Calculated properties

Formula & Space group & Functional & Result \\
\hline
Ba12Pt5In & C2/m & r²SCAN+rVV10 & barium 5p occupation number per atom 6.0; centre of gravity of the occupied Ba 5p states with respect to the Fermi energy -14.21 eV; platinum 5d occupation number per atom 9.5; centre of gravity of the occupied Pt 5d states with respect to the Fermi energy -2.99 eV; indium 5s occupation number per atom 1.7; centre of gravity of the occupied In 5s states with respect to the Fermi energy -5.11 eV \\
BaSr2Mg3 & P4/mmm & r²SCAN & ρλ along the worst axis 25.9 ×10⁻¹⁶ Ω m² \\
CaAu$_{2}$Bi$_{2}$ & P2$_{1}$/m & r²SCAN+rVV10 & calcium 3d density of states at the Fermi energy per eV per calcium atom 0.11; gold 5d density of states at the Fermi energy per eV per gold atom 0.046; bismuth 6s density of states at the Fermi energy per eV per bismuth atom 0.025; bismuth 6p density of states at the Fermi energy per eV per bismuth atom 0.29 \\
Sr$_{8}$As$_{3}$PBr$_{4}$ & R$\bar{3}$m & r²SCAN+rVV10 shifted to the HSE06 gap & n$_{⊥c}$ (λ = 589 nm) 2.68; refractive index at 589 nm for light polarized along c 2.53 \\